Computed values

crystal; system; theory; remark; log10 of the net rate per site in s⁻¹, ignoring competing reactions (150 °C); log10 of the net rate per site in s⁻¹, ignoring competing reactions (250 °C); log10 of the net rate per site in s⁻¹, ignoring competing reactions (350 °C)
amorphous SiO2 with 4.1 OH/nm²; "reaction Ru(tmm)(CO)3 → Ru(tmm)(CO)2* + CO (Ru(tmm)(CO)3 = tricarbonyl(trimethylenemethane)ruthenium) at a full inhibitor layer of pivalic acid (bound by tBuCOOH + OH* → C5H9O2* + H2O; 2.8 per nm²), less one molecule per cell,, 1.45 nm² supercell, gas pressure 10 Pa"; transition-state theory on ωB97M-V//r2SCAN+rVV10; "not checked against measurements; one patch of a glass that a learned potential made; the slab has a lower form; with estimated vibrations"; -13.1; -10.9; -9.4